BaNi2Si [R-3m], (11-20) surface, 12.0 Å film | r²SCAN+rVV10 | WF 2.79 eV
(110) tetragonal Pd$_2$HfSr surface [No. 123], 4.8 Å thick | GGA-PBEsol | WF 2.96 eV
Ca3Mg4Y2 [P-3m1], (11-20) surface, 11.0 Å film | r²SCAN | WF 3.30 eV
ZrTa2 [P63/mmc], (10-10) surface, 9.6 Å film | HSE | WF 3.82 eV